{"formula": "Co3NiO8", "sg": "No. 166", "case": "sheet, 2-layer slab", "xc": "r2SCAN-L", "average DOS within approximately ±0.2 eV of the Fermi level [states/eV per atom]": 0.570, "near-EF spin polarization [%]": -88.44, "largest atomic spin magnetic moment [μ_B]": 0.699}